Simulation summary

ScHfON in P4/mmm
functional: r2SCAN meta-GGA
net spin moment: 0.0 μ_B/atom

tetragonal HSc in P42/mmc, tetragonal
functional: r2SCAN meta-GGA
remark: the magnetic order is undecided
net spin moment: 0.1 μ_B/atom